DFT results

| compound | case | theory | remark | etch product desorption energy [eV] |
|---|---|---|---|---|
| (111) surface of BaF2 | reaction Ba(C2H5)* + F* → Ba vacancy + BaF(C2H5)(g) at a top Ba atom (originally bonded to 7 F), 1.48 nm² slab cell | RPBE//r2SCAN+rVV10 | not checked against measurements | 3.72 |
| α-AlF3(01-12), five-coordinated site | reaction Al(CF3COO)2* + F* → Al vacancy + AlF(CF3COO)2(g) at a top Al atom (originally bonded to 5 F), 1.92 nm² slab cell | RPBE//r2SCAN+rVV10 | not checked against measurements; a state may be metastable | 2.45 |
| (0001) surface of LaF3 | reaction La(NH2)* + 2 F* → La vacancy + LaF2(NH2)(g) at a top La atom (originally bonded to 9 F), 1.33 nm² slab cell | ωB97M-V//r2SCAN+rVV10 | not checked against measurements | 6.52 |
| F-covered monoclinic HfO2(-111), 18.3 F atoms/nm² | reaction Hf(SCH3)4* → Hf vacancy + Hf(SCH3)4(g) at a top Hf atom (originally bonded to 6 F; already out on the surface, 6.3 Å from its lattice site), reconstructed surface, 1.31 nm² cell | r2SCAN+rVV10 | not checked against measurements; includes a rearrangement of the surface; the surface has many rebuilt forms, and lower ones may exist; the surface is metastable, as it has a lower form | 3.75 |
| (110) surface of MgF2 | reaction Mg(SCH3)2* → Mg vacancy + Mg(SCH3)2(g) at a top Mg atom (originally bonded to 5 F), 1.58 nm² slab cell | rev-vdW-DF2//r2SCAN+rVV10 | not checked against measurements; a state may be metastable | 4.02 |
| (10-14) surface of FeCl2 | reaction Fe(CH3CN)2* + 2 Cl* → Fe vacancy + FeCl2(CH3CN)2(g) at a top Fe atom (originally bonded to 5 Cl), 1.50 nm² slab cell | RPBE//r2SCAN+rVV10 | not checked against measurements; includes a rearrangement of the surface; its electronic state is in doubt; the vacancy's form may be peculiar to r2SCAN+rVV10 | -0.58 |
| clean MgO(100) | reaction MgCl2(NMe3)2* + 2 H* (on O) → Mg vacancy holding 2 H + MgCl2(NMe3)2(g) at a top Mg atom (originally bonded to 5 O), 1.41 nm² slab cell | RPBE//r2SCAN+rVV10 | not checked against measurements; a state may be metastable | 0.01 |
| δ-ZnCl2 (100) slab | reaction Zn(OH)2* → Zn vacancy + Zn(OH)2(g) at a top Zn atom (originally bonded to 4 Cl), 1.82 nm² slab cell | ωB97M-V//r2SCAN+rVV10 | not checked against measurements; a state may be metastable | 3.62 |
| (100) surface of HfF4 | reaction Hf(OH)3* + F* → Hf vacancy + HfF(OH)3(g) at a top Hf atom (originally bonded to 6 F), 1.52 nm² slab cell | RPBE//r2SCAN+rVV10 | not checked against measurements | 1.46 |